DFT results

Within r2SCAN+U, monoclinic cesium rubidium neptunium chloride CsRb2NpCl6 (P2_1/c) is found to have a mean Bader charge (Cs) of 0.88 e, a mean Bader charge (Rb) of 0.88 e, a mean Bader charge (Np) of 2.11 e and a mean Bader charge (Cl) of -0.79 e.
Within r2SCAN + spin-orbit coupling, monoclinic rubidium gold oxide Rb8Au2O3 (C2/m) is found to have a valence spin splitting of 0.00 meV, a valence spin splitting coefficient α of 0.00 eV Å, a conduction spin splitting of 0.00 meV and a conduction spin splitting coefficient α of 0.00 eV Å.
Hf2Ti3Ge4 (P21/c) was studied in r2SCAN, where its electrons per atom (filled shells, Ge 4p) equals 3.1 and its band centre from the Fermi level (filled shells, Ge 4p) equals -3.24 eV.
Within r2SCAN+rVV10, cubic gold iridium telluride AuIr2Te4 (Fd-3m) is found to have a states at Fermi level with spin-orbit coupling of 0.34 per eV per atom.
orthorhombic niobium iridium silicide NbIrSi (Pnma) was studied in r2SCAN, where its states at the Fermi level equals 0.19 per eV per atom.
Within r2SCAN, orthorhombic tantalum rhodium boride TaRhB2 (Pnma) is found to have an interband ε2 (3 eV) of 15 and an interband ε2 (5 eV) of 11.
Within r2SCAN, Y2Rh3PdIn2 (P3m1) is found to have a volume of 20 Å³ per atom.
Within r2SCAN, triclinic Sr2La2MgRuO8 (P-1) is found to have an elastic constant (C45) of -2.5 GPa, an elastic constant (C46) of 0.1 GPa and an elastic constant (C56) of 0.4 GPa.
Within r2SCAN, orthorhombic lithium niobium oxide LiNb4O6 (Pmmm) (remark: metallic, and in good metals electrons carry most of the heat) is found to have a bulk over shear modulus of 2.06, a longitudinal sound speed of 7.59 km/s, a transverse sound speed of 4.12 km/s, a mean sound speed of 4.60 km/s, a Debye temperature of 585 K and a minimum lattice thermal conductivity of 1.6 W/(m K).
Within r2SCAN+U, monoclinic Ni3Fe(PO4)4 (Pm) is found to have a net magnetic moment of 0.3 μB per atom.
Within r2SCAN, hexagonal Y3Mg3RhCuAl (P-6) is found to have a volume of 22 Å³ per atom.
Within r2SCAN+rVV10, Cs3BaCd2Cl9 (P-3m1) is found to have a formation energy of -2.1 eV per atom.
Within r2SCAN+rVV10, La6IrI10 (P-1) is found to have an electrons per atom (filled shells, La 5d) of 2.0, a band centre from the valence band top (filled shells, La 5d) of -3.08 eV, an electrons per atom (filled shells, La 4f) of 0.2, a band centre from the valence band top (filled shells, La 4f) of -2.80 eV, an electrons per atom (filled shells, Ir 5d) of 7.7 and a band centre from the valence band top (filled shells, Ir 5d) of -2.98 eV.
trigonal calcium bismuth oxide Ca4Bi2O9 (P-3c1) was studied in r2SCAN shifted to the HSE06 gap, where its onset of direct absorption at 1 per μm equals 3.26 eV, its theoretical onset above band gap equals 0.12 eV, its onset of direct absorption at 10 per μm equals 3.67 eV, its direct absorption at 589 nm equals 0.00 per μm and its efficiency of an ideal solar cell 0.5 μm thick by direct absorption equals 2.3 %.
Within r2SCAN, tetragonal Zr-Pt-Ga compound ZrPt9Ga2 (P4/mmm) is found to have an electrons per atom (filled shells, Ga 4p) of 2.1 and a band centre from the Fermi level (filled shells, Ga 4p) of -4.98 eV.
Within r2SCAN, monoclinic molybdenum phosphide MoP2 (C2/m) is found to have a states at the Fermi level per eV per atom of its element (Mo 4d) of 0.39 and a states at the Fermi level per eV per atom of its element (P 3p) of 0.093.